r²SCAN+rVV10 run on Q³ α-cristobalite SiO2(101) surface (4.9 SiOH nm⁻²), band of the O-H stretch of weakly hydrogen-bonded OH bonded to Si (the lower in wavenumber of 2 such; 4 modes per cell) at the reacting site before the step O-H* + RuCpEt(CO)2 → O-Ru(C5H5)(CO)2* + C2H6, 1.6 nm² supercell finished: d_avg of the bonds involved in the stretching mode = 0.968 Å, interatomic force constant along the bond axis, from the Cartesian Hessian = 47.1 eV/Å², length of the H···O hydrogen bond = 2.30 Å